| crystal | space group | functional | chromium 3d occupation number per atom | DOS-weighted average of E − E_VBM over occupied Cr 3d states [eV] | oxygen 2p occupation number per atom | DOS-weighted average of E − E_VBM over occupied O 2p states [eV] |
|---|---|---|---|---|---|---|
| cesium lutetium chromium oxide CsLuCr2O8 | P-3m1 | r2SCAN | 3.9 | -3.53 | 4.7 | -1.93 |